Simulation summary

We ran r2SCAN+rVV10 on a hexagonal TaB2 (10-11)/hexagonal Co (0001) stack and found that its W_sep is 4.18 J/m^2, its shortest interatomic distance across the interface is 2.07 Å and its contact potential difference is -0.569 eV.
When a bcc Li (100)/rhombohedral PtTe (0001) stack is calculated with r2SCAN+rVV10, the W_sep is 1.47 J/m^2, the shortest interatomic distance across the interface is 2.48 Å and the contact potential difference is -1.71 eV.
We ran r2SCAN+rVV10 on a hexagonal Dy (0001)/cubic ZrN (100) stack and found that its W_sep is 2.31 J/m^2, its shortest interatomic distance across the interface is 2.44 Å and its contact potential difference is 1.07 eV.
We ran r2SCAN+rVV10 on a cubic ScSb (100)/bcc Nb (100) stack and found that its W_sep is 2.28 J/m^2, its shortest interatomic distance across the interface is 2.80 Å and its contact potential difference is 0.643 eV.
When Pnma LaGaO3(100) on Pm-3m SrTiO3(110) is calculated with r2SCAN+rVV10, the W_sep is 3.07 J/m^2, the shortest interatomic distance across the interface is 1.95 Å and the potential step due to the interface dipole is 0.0497 eV.
When I-42d CdSnP2(101) on I-42d CuBS2(101), fit 2 is calculated with r2SCAN+rVV10, the W_sep is 1.00 J/m^2, the shortest interatomic distance across the interface is 2.20 Å and the potential step due to the interface dipole is -0.102 eV.
When a fcc Ag (110)/monoclinic MgMoO4 (110) stack is calculated with r2SCAN+rVV10 (remark: this method failed a lab check: work of separation), the W_sep is 0.520 J/m^2.
We ran r2SCAN+rVV10 on Fm-3m NaF(100) on Fm-3m ZrO2(111) and found that its W_sep is 0.603 J/m^2, its shortest interatomic distance across the interface is 2.17 Å and its potential step due to the interface dipole is -1.92 eV.
We ran r2SCAN+rVV10 on a cubic Ar (100)/cubic LiCl (100) stack and found that its W_sep is 0.108 J/m^2, its shortest interatomic distance across the interface is 3.73 Å and its potential step due to the interface dipole is -0.0475 eV.
We ran r2SCAN+rVV10 on a tetragonal WB (001)/cubic ZrN (100) stack, fit 2 and found that its W_sep is 2.69 J/m^2, its shortest interatomic distance across the interface is 2.33 Å and its contact potential difference is 2.56 eV.
When Nb2O5 (110) (B-type pentoxide structure) with a Mo (110) overlayer is calculated with r2SCAN+rVV10 (remark: this method failed a lab check: a work of adhesion's change between two substrates), the W_sep is 1.87 J/m^2, the W_adh (upper limit 2 × metal surface energy) is 1.87 J/m^2 and the contact angle is 117 deg.
We ran r2SCAN+rVV10 on a hexagonal LaCu2 (0001)/fcc Al (111) stack and found that its W_sep is 2.64 J/m^2, its shortest interatomic distance across the interface is 2.38 Å and its contact potential difference is 0.205 eV.